Simulation summary

According to PET-MAD, on structures that it relaxed and DFT didn't, the (10-10) surface of SrIn2As2 (P63/mmc) (remark: on (10−10), next to In) has a dissociative adsorption barrier of gas-phase H2 (MLIP, on MLIP-relaxed structures) of 1.23 eV, a transition-state energy ETS for dissociative adsorption of H2 (ML force field for both relaxation and energies) of 1.23 eV and a MLIP energy of adjacent coadsorbed H2 fragments (MLIP-relaxed structures) of 0.34 eV.